At the r2SCAN molecular dynamics level, the recoil ejection of WF from the surface of initially bare W(110), then modified (added F: 4.7 per nm²) (kick along the outward normal to the group WF as a whole with ligands that it shared with its neighbours, which has 10 W-W, 1 W-F and 1 F-W bonds to the surface and whose W lies 1.52 Å below the highest atom, 0.85 nm² cell at 0 K, one trajectory after a recoil of 11.75 eV) shows a greatest force pulling the WF back of 4.29 eV/Å, a rise of the WF at the greatest force of 0.700 Å, an angle of its flight from the normal (as the WF comes clear) of 39 degrees, a kinetic energy of its lateral motion (as the WF comes clear) of 0.26 eV, a kinetic energy of its rotation and vibration (as the WF comes clear) of 0.28 eV and a kinetic energy of the slab (as the WF comes clear) of 1.02 eV.